Calculated properties

rev-vdW-DF2 predicts that a sheet of CrPI (space group R3m) (2 layers) has a N(E) within ~0.2 eV of E<sub>F</sub> of 0.613 states/eV per atom, a spin polarisation in the vicinity of the Fermi level of 98.91 % and a maximum atom-resolved spin moment of 2.380 μB. r2SCAN gives the (0001) surface of TaGe2 (space group P6222) (11.2 Å film) a N(E) within ~0.2 eV of E<sub>F</sub> of 0.663 states/eV per atom.